Calculations on tetragonal NiTiN₂ (I4₁/amd) with r2SCAN yield a mass per unit volume of 6.09 g/cm³ and an atomization energy per atom of 5.64 eV/atom.
Calculations on monoclinic LiYO₂ with r2SCAN yield a mass per unit volume of 4.09 g/cm³, a signed distance to the hull of all other phases (positive above) of 15 meV per atom and an atomization energy per atom of 6.00 eV/atom. When LiYO2 (phase not stated) is measured, the density is 4.12 g/cm³.
With PBE, we obtain for cubic LiScNiSi (F-43m) a mass per unit volume of 4.32 g/cm³, a signed distance to the hull of all other phases (positive above) of 27 meV per atom and an atomization energy per atom of 4.40 eV/atom.
Calculations on LiMnH3 (R3c) with r2SCAN yield a mass per unit volume of 2.46 g/cm³, a signed distance to the hull of all other phases (positive above) of 50 meV per atom and an atomization energy per atom of 2.54 eV/atom.